DFT results

DFT (r2SCAN) gives the coherent twin boundary on (111) in GaAs [F-43m] (a rotation twin) (remark: not checked against measurements) a fault energy per unit area of 25.1 mJ/m² and an unrelaxed fault energy of 26.0 mJ/m².
RPBE on r²SCAN+rVV10 geometries predicts that one Na atom on free-standing monolayer 1H-WSe2 with a vacancy of one W and all its six Se neighbours (remark: the same calculation in r2SCAN+rVV10 missed its lab check; the empty opening is metastable) has a binding energy at the most stable site, relative to the free atom (positive = bound) of 2.74 eV, an energy at the penetration transition state, referenced to the free atom of -2.46 eV, an energy of the lowest-energy site referenced to the adatom on the pristine sheet of -2.57 eV and a ΔETS for passing through the sheet (ref. adatom on pristine sheet) of -2.29 eV.
RPBE//r²SCAN+rVV10 gives the reaction Hf(acnac)* + F* + Hacnac(g) → Hf(acnac)2* + HF(g) (acnac = 4-iminopent-2-en-2-olate) at a top Hf atom (originally bonded to 6 F) on HfF4 surface with (100) orientation (cell area 1.52 nm²) (remark: not checked against measurements; a state may be metastable) an energy change on ligand uptake of 1.78 eV.
HSE06 on r²SCAN geometries gives an O atom (neighbours Ga at 1.90 Å (which has 4 O), Zn at 2.07 Å (3 O), In at 2.08 Å (6 O), In at 2.42 Å (5 O); 3.24 Å from the defect) at an O vacancy (charge +1; the missing O was bonded to 2 In, 1 Ga and 1 Zn; nearest metals In at 2.1 Å, Zn at 2.2 Å, In at 2.4 Å, Ga at 3.0 Å and Zn at 3.1 Å) in a-InGaZnO (In:Ga:Zn = 1:3:2) (remark: a learned potential made the glass; this form is never the stable one in HSE06) an atomic s spin population ρs in the PAW sphere of 0.010 electrons and a p-orbital spin population in the atom's PAW sphere of 0.047 electrons.
transition-state theory on r²SCAN+rVV10 predicts that the reaction N-H* + HfCp(NMe2)3 → N-Hf(C5H5)(NMe2)2* + HNMe2 (HfCp(NMe2)3 = (cyclopentadienyl)tris(dimethylamido)hafnium) at a full inhibitor layer of hexafluoroacetylacetone (enol) (bound by Hhfac + NH2* → C5HO2F6* + NH3; 1.7 per nm²), less one molecule per cell, on NH2/NH-terminated amorphous Si3N4 (4.3 NH2/nm², 4.3 NH/nm²) (10 Pa gas pressure, 1.16 nm² cell) (remark: not checked against measurements; its edge-sharing tetrahedra may be unusually reactive; one patch of a glass that a learned potential made; the slab has a lower form; with estimated vibrations) has a log10(r_net / s⁻¹) per site at 150 °C, competing reactions neglected of 1.2, a log10(r_net / s⁻¹) per site at 250 °C, competing reactions neglected of 0.2 and a log10(r_net / s⁻¹) per site at 350 °C, competing reactions neglected of -0.5.
r²SCAN+rVV10 predicts that the reaction AlCl3 → AlCl2* + Cl* (dissociative adsorption) on non-crystalline InGaZnO4 with an adsorbate-free surface (simulation cell of area 1.16 nm²) (remark: one patch of a glass that a learned potential made) has a vibrational zero-point contribution to the energy barrier from the adsorbed state of -0.01 eV, a ZPE correction to the TS energy (relative to separated reactants) of 0.03 eV, a ΔZPE_ads (pre-reaction state) of 0.04 eV and a zero-point correction to the reaction energy (from the separated reactants to the product) of 0.05 eV.
rev-vdW-DF2 predicts that Mo(CH3C(CH2)(CH3)N)((CH3)3CN) adsorbed on Mo(111) (remark: this method missed its lab check) has a formation energy taking Mo(s), CH4(g), NH3(g) and H2(g) as the reference states of 2.53 eV.
RPBE//r²SCAN+rVV10 gives the etch step HF(g) → F (on 1 Ir) + H (on 1 O) (HF splitting its H-F bond, starting over Ir and O) on Ir(111), with a quarter layer of O in fcc hollows (2×2) (cell area 1.02 nm²) (remark: not checked against measurements) a ΔE_ads before reaction (negative if bound) of 0.06 eV and an energy change from the separated reactants to the product of -0.02 eV.